With DFT (PBEsol), we obtain for MgCd3ZnTe5 (R3m) an elastic Debye temperature of 171.3 K.
With SevenNet-l3i5+D3(BJ) (machine-learned potential), we obtain for ordered InP0.6As0.4 (#5) an elastic Debye temperature of 269.4 K.
With SevenNet-0 (machine-learned potential), we obtain for PdNiSi2 (#11) an elastic Debye temperature of 325.3 K.
Calculations on AuInTe4 (#2) with DFT (PBEsol) yield an elastic Debye temperature of 167.8 K.
Calculations on MgHfZrZn (P4mm) with DFT (PBEsol) yield an elastic Debye temperature of 293.3 K.
Calculations on RhPt3 (Fmmm) with DFT (PBEsol) yield an elastic Debye temperature of 305.7 K.
With DFT (PBEsol), we obtain for CsSrTeF (#129) an elastic Debye temperature of 143.2 K.
With DFT (PBEsol), we obtain for HfNb2WC4 (Cm) an elastic Debye temperature of 648.5 K.
Calculations on Ru3CuAl8 (#71) with DFT (PBEsol) yield an elastic Debye temperature of 515.6 K.
Calculations on HgPo (P3121) with r2SCAN meta-GGA yield an elastic Debye temperature of 96.83 K.
Calculations on IrPdZnSn (#119) with DFT (PBEsol) yield an elastic Debye temperature of 258.9 K.
Calculations on LiAg4Cu (#38) with PET-MAD-S 1.6 (machine-learned potential) yield an elastic Debye temperature of 236.6 K.
With DFT (PBEsol), we obtain for LuNiGa2 (#63) an elastic Debye temperature of 338.2 K.
With PET-OMat-S (machine-learned potential), we obtain for MnFe2Ni4Ga (#38) an elastic Debye temperature of 437.0 K.
Calculations on ordered Zr0.5Ti0.5Fe (#123) with DFT (PBEsol) yield an elastic Debye temperature of 435.1 K.
Calculations on PbGe3STe3 (#8) with PET-OMat-S (machine-learned potential) yield an elastic Debye temperature of 152.5 K.